DFT results

O vacancy close to the o-Hf0.5Zr0.5O2(100)/a-SiO2 heterointerface, z = 3.3 Å into a-SiO2 (z = 0 at interface 2), bonding neighbors: 2 Si
functional: HISS
remark: one site in one model; shallow levels aren't counted
stable charge state with the Fermi level at the VBM of orthorhombic Hf0.5Zr0.5O2: 2 e
stable charge state with the Fermi level at the CBM of orthorhombic Hf0.5Zr0.5O2: 0.00 e